Relaxed structures from a DFT study of these cases:
- H2 adsorbed on amorphous MoO3 with 4.1 OH per nm² (a model of molybdenum's native oxide), carrying the product of O-H* + Ru(C6H6)(chd) → O-Ru(C6H6)(chd·H)*
- the reaction Ru(C6H6)(chd·H)* + H2 → Ru(chd·H)(H2)* + C6H6 on amorphous MoO3 with 4.1 OH per nm² (a model of molybdenum's native oxide), carrying the product of O-H* + Ru(C6H6)(chd) → O-Ru(C6H6)(chd·H)*
- the reaction Ru(C6H6)(chd·H)* + H2 → RuH(C6H6)* + chd·H2 on amorphous MoO3 with 4.1 OH per nm² (a model of molybdenum's native oxide), carrying the product of O-H* + Ru(C6H6)(chd) → O-Ru(C6H6)(chd·H)*

They can include metastable forms and reference structures, such as a clean host or a free molecule. Learned potentials proposed many of the starting structures, and made any amorphous part.

A slab (C12H20Mo24O75Ru), relaxed in r2SCAN+rVV10 with the first 43 atoms held:
132
Lattice="13 0 0 -6.5 11.2583 0 0 0 32.5" pbc="T T F"
O -2.151 4.494 6
O -0.95 9.185 7.229
O 8.567 1.091 7.396
Mo -2.117 4.834 7.626
O -1.539 6.527 7.747
O 6.435 5.624 7.984
O 9.152 5.327 8.115
O -0.499 4.087 8.322
O 10.257 3.019 8.43
O 5.813 8.746 8.506
O 2.169 2.164 8.592
O 3.189 4.625 8.637
Mo -1.074 8.255 8.609
O 0.763 7.199 8.722
Mo 8.963 1.84 8.828
O 2.924 8.847 8.979
O 7.749 3.328 9.081
Mo 7.602 5.463 9.164
O -2.623 8.65 9.317
O 4.824 2.537 9.488
Mo 2.947 3.269 9.6
O 0.022 9.267 9.84
O 9.829 0.616 9.915
O -0.38 1.605 9.937
O 7.693 7.056 9.885
Mo 1.635 8.255 9.87
Mo -0.291 3.282 9.985
O -5.095 9.765 10.029
O 7.378 1.193 10.089
Mo 6.277 8.704 10.109
O -2.503 11.09 10.23
Mo 6.331 2.698 10.397
O 1.331 3.843 10.587
O 6.424 4.612 10.554
O -1.199 6.78 10.633
O 5.244 7.024 10.683
O 5.21 9.742 10.908
Mo -3.538 9.984 10.949
O 9.081 5.018 10.977
O -1.529 3.874 11.064
O 2.178 7.141 11.236
O 3.85 4.557 11.278
O 2.118 9.838 11.312
O 3.017 2.051 11.446
Mo 9.025 0.251 11.625
O 9.072 2.453 11.708
Mo 4.906 5.763 11.883
O -2.701 8.597 11.978
O 5.967 2.45 12.056
Mo 9.673 4.041 12.282
Mo -1.503 7.234 12.257
O 7.188 8.276 12.323
O -4.088 10.901 12.349
O 10.316 0.198 12.679
O 7.529 0.517 12.838
O 0.164 7.74 12.764
O -2.13 5.747 12.938
Mo 2.73 1.695 13.128
O 0.832 2.023 13.067
O 6.136 5.128 13.079
O 3.917 6.661 13.077
Mo 1.948 7.054 13.216
O 11.097 3.079 13.507
O 4.565 0.731 13.592
O 8.625 4.405 13.629
O 1.471 5.567 13.844
O 3.323 3.08 13.873
Mo 6.278 1.183 13.97
Mo 7.095 8.411 14.057
Mo -0.547 2.259 14.302
O -1.855 8 14.431
O 2.202 8.166 14.486
O 5.705 9.341 14.52
O 6.548 2.871 14.622
O 7.115 6.743 14.832
O -4.476 9.142 14.78
O 2.183 0.747 14.897
Mo 6.696 4.77 14.898
H -2.203 10.701 14.917
O 11.958 0.747 15.02
H 2.895 9.534 15.072
O 6.57 0.25 15.333
O 0.044 3.265 15.548
O 3.271 10.353 15.482
O 5.264 4.947 15.724
H -0.846 4.735 15.818
O -2.416 10.352 15.807
H 8.47 6.883 15.851
O -1.56 5.374 16.042
Mo -2.458 8.352 16.004
O 7.94 4.667 16.224
O -3.658 6.844 16.312
O 10.148 3.014 16.439
Mo 4.892 10.386 16.36
Mo -4.331 11.044 16.404
Mo 9.852 4.657 16.726
O -6.047 10.71 16.685
H 8.9 0.923 17.036
O -1.201 8.076 17.064
O 5.027 8.86 17.077
O -3.815 9.286 17.381
H 1.096 10.182 17.448
O 2.594 0.878 17.61
H 7.353 1.482 17.594
O 10.969 0.177 17.684
H -4.559 8.747 17.673
C 8.248 0.934 17.909
H 0.415 2.038 17.905
C 1.341 10.777 18.329
O 9.872 4.848 18.41
H 3.168 9.597 18.576
H -0.946 3.937 18.734
C -0.01 1.999 18.899
H 0.425 10.857 18.924
C 8.855 1.701 19.061
H 8.711 2.777 19.07
C 2.386 10.054 19.185
H 0.784 0.018 19.311
C -0.801 3.058 19.344
Ru 10.966 1.134 19.49
C 0.195 0.834 19.702
H 1.903 9.217 19.702
C 2.964 10.969 20.243
C 9.012 1.058 20.313
C -1.504 2.91 20.571
H 10.793 3.673 20.879
C -0.395 0.739 20.969
H 8.972 1.606 21.248
H 3.265 10.498 21.175
C 11.73 1.773 21.399
H 6.257 11.119 21.583
H 11.2 1.674 22.339

A slab (C6H12Mo24O75Ru), relaxed in r2SCAN+rVV10 with the first 43 atoms held:
118
Lattice="13 0 0 -6.5 11.2583 0 0 0 32.5" pbc="T T F"
O -2.151 4.494 6
O -0.95 9.185 7.229
O 8.567 1.091 7.396
Mo -2.117 4.834 7.626
O -1.539 6.527 7.747
O 6.435 5.624 7.984
O 9.152 5.327 8.115
O -0.499 4.087 8.322
O 10.257 3.019 8.43
O 5.813 8.746 8.506
O 2.169 2.164 8.592
O 3.189 4.625 8.637
Mo -1.074 8.255 8.609
O 0.763 7.199 8.722
Mo 8.963 1.84 8.828
O 2.924 8.847 8.979
O 7.749 3.328 9.081
Mo 7.602 5.463 9.164
O -2.623 8.65 9.317
O 4.824 2.537 9.488
Mo 2.947 3.269 9.6
O 0.022 9.267 9.84
O 9.829 0.616 9.915
O -0.38 1.605 9.937
O 7.693 7.056 9.885
Mo 1.635 8.255 9.87
Mo -0.291 3.282 9.985
O -5.095 9.765 10.029
O 7.378 1.193 10.089
Mo 6.277 8.704 10.109
O -2.503 11.09 10.23
Mo 6.331 2.698 10.397
O 1.331 3.843 10.587
O 6.424 4.612 10.554
O -1.199 6.78 10.633
O 5.244 7.024 10.683
O 5.21 9.742 10.908
Mo -3.538 9.984 10.949
O 9.081 5.018 10.977
O -1.529 3.874 11.064
O 2.178 7.141 11.236
O 3.85 4.557 11.278
O 2.118 9.838 11.312
O 3.043 2.055 11.444
Mo 9.026 0.249 11.62
O 9.081 2.451 11.704
Mo 4.911 5.759 11.883
O -2.714 8.588 11.972
O 5.977 2.446 12.057
Mo 9.674 4.041 12.28
Mo -1.508 7.231 12.259
O 7.132 8.272 12.335
O -4.086 10.914 12.341
O 10.327 0.192 12.656
O 7.54 0.509 12.849
O 0.161 7.725 12.768
O -2.137 5.744 12.94
O 0.89 2.153 13.041
Mo 2.766 1.713 13.132
O 6.124 5.118 13.101
O 3.92 6.659 13.074
Mo 1.947 7.041 13.215
O 11.083 3.083 13.527
O 4.582 0.705 13.592
O 8.604 4.393 13.612
O 1.48 5.546 13.834
O 3.415 3.079 13.867
Mo 6.29 1.164 13.983
Mo 7.068 8.384 14.069
Mo -0.518 2.266 14.252
O -1.869 8.03 14.417
O 2.192 8.148 14.491
O 6.573 2.857 14.631
O 5.64 9.24 14.603
O -4.515 9.162 14.733
O 12.025 0.675 14.782
O 7.188 6.71 14.821
O 2.159 0.779 14.87
Mo 6.751 4.74 14.894
H -2.241 10.745 14.894
H 2.817 9.578 15.032
O 6.581 0.242 15.351
O 3.223 10.421 15.356
O -0.057 3.167 15.632
O 5.337 4.946 15.742
H 8.509 6.883 15.76
O -2.458 10.391 15.783
H -0.988 4.54 16
Mo -2.468 8.392 15.993
O 8.013 4.622 16.248
O -1.659 5.243 16.183
Mo 4.839 10.438 16.24
O -3.654 6.895 16.288
Mo -4.38 11.075 16.392
O -6.087 10.681 16.605
O -1.215 8.08 17.046
Mo 9.764 4.775 17.055
O 4.805 9.052 17.189
O 11.069 0.517 17.358
O 10.15 3.119 17.368
O -3.819 9.338 17.359
O 2.492 0.928 17.594
H -4.523 8.81 17.751
H 0.922 2.654 18.161
H -0.771 4.468 18.589
O 9.701 5.472 18.59
Ru 11.32 1.84 18.785
C 0.314 2.591 19.054
C -0.677 3.622 19.257
H 12.079 0.638 19.38
H 1.959 1.837 20.349
C 0.892 2 20.278
C -1.619 3.357 20.276
H 10.506 3.976 20.425
C 11.605 2.097 20.929
C 0.013 1.763 21.255
H 10.819 1.715 21.571
H 0.271 1.386 22.237

A slab (C6H12Mo24O75Ru), relaxed in r2SCAN+rVV10 with the first 43 atoms held:
118
Lattice="13 0 0 -6.5 11.2583 0 0 0 32.5" pbc="T T F"
O -2.15 4.494 6
O -0.95 9.185 7.229
O 8.567 1.091 7.396
Mo -2.117 4.834 7.626
O -1.539 6.527 7.747
O 6.435 5.624 7.984
O 9.152 5.327 8.115
O -0.499 4.086 8.322
O 10.257 3.019 8.43
O 5.812 8.746 8.506
O 2.169 2.164 8.592
O 3.189 4.625 8.637
Mo -1.074 8.255 8.609
O 0.763 7.199 8.722
Mo 8.962 1.84 8.828
O 2.924 8.847 8.979
O 7.749 3.328 9.081
Mo 7.602 5.463 9.164
O -2.623 8.65 9.317
O 4.824 2.537 9.488
Mo 2.947 3.269 9.6
O 0.022 9.267 9.84
O 9.829 0.616 9.915
O -0.38 1.605 9.937
O 7.693 7.056 9.885
Mo 1.635 8.255 9.87
Mo -0.29 3.282 9.985
O -5.095 9.765 10.029
O 7.378 1.193 10.089
Mo 6.277 8.704 10.109
O -2.503 11.09 10.23
Mo 6.331 2.698 10.397
O 1.331 3.843 10.587
O 6.424 4.612 10.554
O -1.199 6.78 10.633
O 5.244 7.024 10.683
O 5.21 9.742 10.908
Mo -3.538 9.984 10.949
O 9.081 5.018 10.977
O -1.529 3.874 11.064
O 2.178 7.141 11.236
O 3.85 4.557 11.278
O 2.118 9.838 11.312
O 3.036 2.062 11.45
Mo 9.029 0.247 11.618
O 9.101 2.451 11.702
Mo 4.91 5.76 11.886
O -2.714 8.583 11.978
O 5.981 2.442 12.057
Mo 9.686 4.042 12.274
Mo -1.505 7.228 12.258
O -4.086 10.925 12.334
O 7.101 8.297 12.354
O 10.33 0.178 12.652
O 0.161 7.733 12.758
O 7.56 0.522 12.856
O -2.12 5.728 12.935
O 6.136 5.134 13.087
O 3.913 6.658 13.081
Mo 2.83 1.736 13.151
O 0.967 2.284 13.175
Mo 1.955 7.059 13.22
O 11.119 3.04 13.534
O 4.602 0.682 13.582
O 8.625 4.378 13.617
O 3.538 3.09 13.852
O 1.471 5.582 13.876
Mo 6.307 1.166 13.991
Mo 7.083 8.377 14.09
Mo -0.513 2.203 14.283
O -1.852 7.99 14.419
O 2.193 8.198 14.468
O 12.12 0.548 14.559
O 6.558 2.854 14.635
O 5.638 9.15 14.717
O -4.493 9.167 14.725
O 7.252 6.702 14.804
O 2.231 0.783 14.866
Mo 6.751 4.746 14.894
H -2.189 10.7 14.865
H 2.838 9.62 15.081
O 6.598 0.234 15.353
O 3.268 10.454 15.388
O 5.335 4.986 15.732
H 8.524 6.882 15.759
O -2.401 10.354 15.759
O -0.278 2.878 15.892
H -0.965 4.613 15.961
Mo -2.424 8.362 16
O -1.628 5.317 16.093
O 7.998 4.618 16.247
Mo 4.897 10.475 16.25
O -3.646 6.89 16.306
Mo -4.307 11.051 16.368
O -6.015 10.657 16.561
Mo 9.789 4.782 16.962
O -1.162 8.055 17.044
O 11.284 0.712 17.142
O 10.142 3.092 17.056
O 4.786 9.235 17.385
O -3.759 9.32 17.358
O 2.572 0.894 17.578
H -4.47 8.793 17.737
H 0.407 1.533 17.941
Ru -0.86 2.403 17.886
H 1.437 4.104 18.276
O 9.756 5.316 18.564
C 0.77 3.518 18.897
H -0.816 5.051 18.915
C -0.517 4.051 19.194
C 1.35 2.553 19.841
C -1.421 3.113 19.781
H 10.531 3.355 19.909
C -0.909 1.801 20.014
H 2.414 2.562 20.035
H 11.39 1.027 20.299
C 0.497 1.677 20.402
H 0.806 0.915 21.106
